Simulation summary

DFT (PBEsol) predicts that a neutral Nb vacancy in NbAuAl (P63/mmc) (36-atom simulation cell) has an average DOS within approximately ±0.4 eV of the Fermi level of 0.694 states/eV per atom.

hybrid DFT (HSE06) predicts that La2PdNi4Sb3 (P-4m2) has an average DOS within approximately ±0.4 eV of the Fermi level of 0.440 states/eV per atom.

N12 gives Sr3TaTi2O9 (P-3m1) an average DOS within approximately ±0.4 eV of the Fermi level of 0.216 states/eV per atom.

DFT (r2SCAN) predicts that a neutral Zr vacancy (4-fold site) in Zr4SiC2 (P21/m) (28-atom cell) has an average DOS within approximately ±0.4 eV of the Fermi level of 0.494 states/eV per atom.

hybrid DFT (HSE06) predicts that an As-on-O substitution in cubic perovskite BaMoO3 (Pm-3m) (1 in every 24 substituted) (remark: doubtful: the cell isn't fully relaxed) has an average DOS within approximately ±0.4 eV of the Fermi level of 0.289 states/eV per atom.

DFT (PBEsol) gives MnAlSi (P4/nmm) an average DOS within approximately ±0.4 eV of the Fermi level of 0.540 states/eV per atom, a spin polarisation in the vicinity of the Fermi level of -42.04 % and a largest local magnetic moment (spin contribution) of 1.573 μB.

HSEsol gives Rh2Ni2AsP (P4mm) an average DOS within approximately ±0.4 eV of the Fermi level of 0.099 states/eV per atom.

DFT (PBEsol) gives YZr4O9 (P1) an average DOS within approximately ±0.4 eV of the Fermi level of 0.294 states/eV per atom.

DFT (PBEsol) gives a Pb-on-Ga substitution in In3GaNAs3 (P1) (1 in every 4 substituted) an average DOS within approximately ±0.4 eV of the Fermi level of 0.137 states/eV per atom.

r²SCAN+rVV10 predicts that a Cu-on-Co substitution in SrVCoP2 (I-4m2) (1 in every 5 substituted) has an average DOS within approximately ±0.4 eV of the Fermi level of 0.553 states/eV per atom, a spin polarisation in the vicinity of the Fermi level of -4.77 %, a net spin magnetisation per cell of 9.567 μB and a largest local magnetic moment (spin contribution) of 1.252 μB.

DFT (PBEsol) gives Zr4Sb2AsP (P-3m1) an average DOS within approximately ±0.4 eV of the Fermi level of 0.307 states/eV per atom.

DFT (r2SCAN) predicts that a neutral Sc antisite on the Y site (site 3 of 4) in Y4ScSe7 (Cm) (36-atom simulation cell) has an average DOS within approximately ±0.4 eV of the Fermi level of 0.247 states/eV per atom.

DFT (r2SCAN) gives LiPd2 (Fd-3m) an average DOS within approximately ±0.4 eV of the Fermi level of 0.423 states/eV per atom.

DFT-LDA predicts that Ru2Ni3Si5 (Cmmm) has an average DOS within approximately ±0.4 eV of the Fermi level of 0.360 states/eV per atom.

DFT (PBEsol) predicts that a neutral Ge antisite on the Si site (site 2 of 3) in Co2Ni2Si3Ge5 (Cm) (36-atom simulation cell) has an average DOS within approximately ±0.4 eV of the Fermi level of 0.292 states/eV per atom.

DFT (r2SCAN) gives a neutral Ti vacancy (next to 4 Bi and 8 Ti) in Ti7Bi (I4/mmm) (32-atom simulation cell) an average DOS within approximately ±0.4 eV of the Fermi level of 1.217 states/eV per atom.

DFT (r2SCAN) gives a Zn-on-Ag substitution in CrAg3Se4 (P-43m) (1 in every 12 substituted) an average DOS within approximately ±0.4 eV of the Fermi level of 0.476 states/eV per atom, a spin polarisation in the vicinity of the Fermi level of 38.03 %, a net spin magnetisation per cell of 5.583 μB and a largest local magnetic moment (spin contribution) of 2.231 μB.

MS-B86bl predicts that S substituting for B in Ni2B (I4/mcm) (1 in 8) has an average DOS within approximately ±0.4 eV of the Fermi level of 0.589 states/eV per atom.

r²SCAN+SOC gives a neutral Te vacancy (site 3 of 3) in Hf5Se7Te3 (P3m1) (45-atom simulation cell) an average DOS within approximately ±0.4 eV of the Fermi level of 0.292 states/eV per atom.

optPBE-vdW predicts that Ni2Cu2In3 (Fmm2) has an average DOS within approximately ±0.4 eV of the Fermi level of 0.401 states/eV per atom.

DFT (r2SCAN) predicts that a neutral Pt vacancy (site 5 of 5) in Mg3WPt12 (P4/mmm) (32-atom simulation cell) has an average DOS within approximately ±0.4 eV of the Fermi level of 0.644 states/eV per atom.

r²SCAN+D3(BJ) gives Pt2Se3Te (P1) an average DOS within approximately ±0.4 eV of the Fermi level of 0.271 states/eV per atom.

r²SCAN+rVV10 predicts that a neutral Cr vacancy in Ti2CrRh (P4/mmm) (32-atom simulation cell) has an average DOS within approximately ±0.4 eV of the Fermi level of 0.866 states/eV per atom.

DFT (r2SCAN) gives Rh2PdAl3 (P4/mmm) an average DOS within approximately ±0.4 eV of the Fermi level of 0.305 states/eV per atom.

DFT (PBEsol) predicts that Cs2IrClBr5 (I4mm) has an average DOS within approximately ±0.4 eV of the Fermi level of 0.658 states/eV per atom, a spin polarisation in the vicinity of the Fermi level of -32.26 % and a largest local magnetic moment (spin contribution) of 0.491 μB.

DFT (r2SCAN) predicts that an As-on-Te substitution (site 4 of 4) in a sheet of ZrTiSe2Te2 (1 in every 12 substituted) has an average DOS within approximately ±0.4 eV of the Fermi level of 0.210 states/eV per atom.

rVV10 predicts that U2Ir2Sn (P4/mbm) has an average DOS within approximately ±0.4 eV of the Fermi level of 1.903 states/eV per atom, a spin polarisation in the vicinity of the Fermi level of 49.23 % and a largest local magnetic moment (spin contribution) of 0.979 μB.

hybrid DFT (HSE06) predicts that Al substituting for Zn in B2 YbZn (Pm-3m) (1 in 16) (remark: doubtful) has an average DOS within approximately ±0.4 eV of the Fermi level of 0.548 states/eV per atom.

vdW-DF3-opt1 predicts that B substituting for C in Ti2GaC MAX phase (P63/mmc) (1 in 8) has an average DOS within approximately ±0.4 eV of the Fermi level of 0.422 states/eV per atom.

HISS predicts that Nb6Cu7 (R-3m) has an average DOS within approximately ±0.4 eV of the Fermi level of 0.784 states/eV per atom.

hybrid DFT (HSE06) gives a Sb-on-Sn substitution (site 3 of 3) in PdSn4 (C2/m) (1 in every 24 substituted) an average DOS within approximately ±0.4 eV of the Fermi level of 0.403 states/eV per atom.

DFT-LDA gives a neutral Zn vacancy (site 2 of 3) in Ca6Zn5Sn (Immm) (24-atom simulation cell) an average DOS within approximately ±0.4 eV of the Fermi level of 0.590 states/eV per atom.